We ran DFT-PBE on HfPb2Si3N8 (space group Pm) and found that its mean distance from Pb to its 4 nearest neighbours is 2.166 Å and its mean distance from Hf to its 4 nearest neighbours is 2.049 Å.
When a neutral Fe vacancy in goethite (HFeO2) (space group Pnma) (32-atom cell) is calculated with DFT-PBEsol, the net spin moment of the cell is 3.903 μB and the largest spin moment on one atom is 3.550 μB.
When ZnNi3O4 (space group R-3m) is calculated with WC, the largest spin moment on one atom is 1.331 μB.
Experimentally, undoped LaAlO3 (perovskite, R-3c) has a band gap of 5.6 eV. We ran DFT-r2SCAN on a substitutional strontium impurity at the lanthanum site in rhombohedral LAO (space group R-3c) (doped with 25% strontium) and found that its calculated widest gap near the Fermi level is 4.347 eV and its calculated gap between filled and empty levels is 0.000 eV.
When the (10-10) AlIn5N6 surface (space group P31m) (film 5.3 angstroms in thickness) is calculated with DFT-PBE, the ionization energy is 4.99 eV.
When a neutral missing magnesium atom (site 2 of 3) in Mg5CdO6 (space group C2/m) (36-atom supercell, elemental reference states) is calculated with LAK (remark: doubtful: it includes the strain energy of another functional's geometry), the defect formation energy is 8.18 eV.
We ran DFT-PBE on the (0001) surface of GaAlO3 (space group R-3) (8.8 Å film) and found that its electron affinity is 2.85 eV.
When Mo2GeSi3 (space group Amm2) is calculated with DFT-PBEsol (remark: doubtful), the density of states within about 0.2 eV of the Fermi level is 0.096 states/eV per atom.